First-principles data

We ran r2SCAN+U on ilmenite-type NiMnO3 (space group R-3) and found that its crystallographic density D_x is 5.67 g/cm3. When PdBe2 (space group Pnma, no. 62) is calculated with DFT-r2SCAN, the crystallographic density D_x is 6.76 g/cm3, the energy relative to competing phases is 21 meV per atom, the energy of cohesion is 4.33 eV/atom and the DOS(E_F) is 0.23 per eV per atom. When rock salt YbTe is calculated with r2SCAN+rVV10, the crystallographic density D_x is 8.27 g/cm3, the energy relative to competing phases is -224 meV per atom and the energy of cohesion is 4.21 eV/atom. We ran DFT-r2SCAN on Ge3P4 (space group P-43m, no. 215) and found that its crystallographic density D_x is 3.98 g/cm3, its energy relative to competing phases is 45 meV per atom and its energy of cohesion is 3.57 eV/atom. We ran DFT-r2SCAN on HfTi4N5 (space group I4/mmm, no. 139) and found that its crystallographic density D_x is 7.31 g/cm3, its energy relative to competing phases is 29 meV per atom, its energy of cohesion is 6.81 eV/atom and its DOS(E_F) is 0.43 per eV per atom. When Cu6ZnGe2 (space group P-62m, no. 189) is calculated with DFT-r2SCAN, the crystallographic density D_x is 8.56 g/cm3, the energy relative to competing phases is 90 meV per atom, the energy of cohesion is 3.57 eV/atom and the DOS(E_F) is 0.28 per eV per atom. We ran DFT-r2SCAN on Cs2SnF6 (space group P-3m1, no. 164) and found that its crystallographic density D_x is 4.78 g/cm3, its energy relative to competing phases is -66 meV per atom and its energy of cohesion is 4.12 eV/atom. We ran DFT-r2SCAN on Ta7WGe8As8 (space group P4mm, no. 99) and found that its crystallographic density D_x is 10.83 g/cm3, its energy relative to competing phases is 63 meV per atom, its energy of cohesion is 5.22 eV/atom and its DOS(E_F) is 0.25 per eV per atom. We ran DFT-r2SCAN on NH4GaSiO4 (space group Pna2_1, no. 33) and found that its crystallographic density D_x is 2.81 g/cm3, its energy relative to competing phases is -11 meV per atom and its energy of cohesion is 4.59 eV/atom. We ran DFT-r2SCAN on Ti2AlC (space group P6_3/mmc, no. 194) and found that its crystallographic density D_x is 4.03 g/cm3, its energy relative to competing phases is 24 meV per atom, its energy of cohesion is 5.91 eV/atom and its DOS(E_F) is 0.33 per eV per atom. When Ti2AlC (211 MAX phase, P63/mmc) is measured, the density is 4.1 g/cm³. When CaZn2Si2 (space group I4/mmm, no. 139) is calculated with DFT-r2SCAN, the crystallographic density D_x is 4.22 g/cm3, the energy relative to competing phases is 10 meV per atom, the energy of cohesion is 3.21 eV/atom and the DOS(E_F) is 0.15 per eV per atom. We ran r2SCAN+rVV10 on Tl2HgS2 (space group P-1, no. 2) and found that its crystallographic density D_x is 7.92 g/cm3 and its energy of cohesion is 2.63 eV/atom.